Computed values

Crystal	Space group	System	Theory	Result
LiNi8Si8Te8	R-3m	(0001) surface, slab: large	learned potential, on a structure that it relaxed and DFT didn't	machine-learning force field (MLFF) adsorption energy ΔE_ads of H at a geometry relaxed only with the MLFF 0.89 eV
ScAu2Ga	Amm2	(001)-oriented surface, slab: large	learned potential, on a structure that it relaxed and DFT didn't	machine-learning force field (MLFF) adsorption energy ΔE_ads of H at a geometry relaxed only with the MLFF -0.41 eV; machine-learning force field (MLFF) adsorption energy ΔE_ads of S at a geometry relaxed only with the MLFF -1.11 eV; E_ads(H) − E_ads(S) from an MLIP (MLIP-relaxed structure, no DFT relaxation) 0.70 eV
ZrSiP	P4/nmm	(001)-oriented surface, slab: large	learned potential, on a structure that it relaxed and DFT didn't	machine-learning force field (MLFF) adsorption energy ΔE_ads of H at a geometry relaxed only with the MLFF -0.63 eV; machine-learning force field (MLFF) adsorption energy ΔE_ads of S at a geometry relaxed only with the MLFF -0.78 eV; E_ads(H) − E_ads(S) from an MLIP (MLIP-relaxed structure, no DFT relaxation) 0.15 eV
Cu3As	I-43d	(100) surface	learned potential, on a structure that it relaxed and DFT didn't	machine-learning force field (MLFF) adsorption energy ΔE_ads of H at a geometry relaxed only with the MLFF -0.41 eV; MLIP adsorption energy of CH3 at the MLIP-relaxed geometry, without DFT relaxation 0.59 eV; MLIP adsorption energy of H relative to that of CH3 (MLIP-relaxed structure, no DFT relaxation) -1.00 eV
CoGeAs	P21/c	(011)-oriented surface, slab: large	learned potential, on a structure that it relaxed and DFT didn't	machine-learning force field (MLFF) adsorption energy ΔE_ads of H at a geometry relaxed only with the MLFF -0.07 eV; machine-learning force field (MLFF) adsorption energy ΔE_ads of S at a geometry relaxed only with the MLFF -1.02 eV; E_ads(H) − E_ads(S) from an MLIP (MLIP-relaxed structure, no DFT relaxation) 0.94 eV
MnAl2B	Cmcm	(010)-oriented surface, slab: large	learned potential, on a structure that it relaxed and DFT didn't	machine-learning force field (MLFF) adsorption energy ΔE_ads of H at a geometry relaxed only with the MLFF 0.08 eV
Zr3Pt2N2	R-3m	(0001)-oriented surface	learned potential, on a structure that it relaxed and DFT didn't	machine-learning force field (MLFF) adsorption energy ΔE_ads of H at a geometry relaxed only with the MLFF -0.27 eV
Y2SnTe	R-3m	(10-14) surface, slab: large	learned potential, on a structure that it relaxed and DFT didn't	machine-learning force field (MLFF) adsorption energy ΔE_ads of H at a geometry relaxed only with the MLFF 0.15 eV; machine-learning force field (MLFF) adsorption energy ΔE_ads of S at a geometry relaxed only with the MLFF -1.81 eV; E_ads(H) − E_ads(S) from an MLIP (MLIP-relaxed structure, no DFT relaxation) 1.96 eV
NaAlGeTe4	I-4	(100)-oriented surface, slab: large	learned potential, on a structure that it relaxed and DFT didn't	machine-learning force field (MLFF) adsorption energy ΔE_ads of H at a geometry relaxed only with the MLFF 0.96 eV; MLIP adsorption energy of NH3 at the MLIP-relaxed geometry, without DFT relaxation -0.75 eV; MLIP adsorption energy of H relative to that of NH3 (MLIP-relaxed structure, no DFT relaxation) 1.71 eV
Pd12Cu3Sb4	P63/m	(0001) surface, slab: large	learned potential, on a structure that it relaxed and DFT didn't	machine-learning force field (MLFF) adsorption energy ΔE_ads of H at a geometry relaxed only with the MLFF -0.56 eV; machine-learning force field (MLFF) adsorption energy ΔE_ads of S at a geometry relaxed only with the MLFF -1.23 eV; E_ads(H) − E_ads(S) from an MLIP (MLIP-relaxed structure, no DFT relaxation) 0.67 eV
ZnGaIr4Te4	P-3m1	(0001) surface, slab: large	learned potential, on a structure that it relaxed and DFT didn't	machine-learning force field (MLFF) adsorption energy ΔE_ads of H at a geometry relaxed only with the MLFF 0.23 eV; MLIP adsorption energy of OOH at the MLIP-relaxed geometry, without DFT relaxation 4.41 eV; MLIP adsorption energy of H relative to that of OOH (MLIP-relaxed structure, no DFT relaxation) -4.18 eV